Measurements on RuP4 (r, CdP4 type, P21/c) find a band gap of 0.38 eV (powder, 300 to 500 K, thermal gap, twice the resistivity activation energy, resistivity vs temperature).
Q: What does r2SCAN give for RuP₄ (C2/c)?
A: The r2SCAN band gap without spin-orbit coupling is 0.98 eV.

Task: estimate the r2SCAN result for Nb₅Ru₆Ga (C2/m).
Answer: computed bandgap 0.00 eV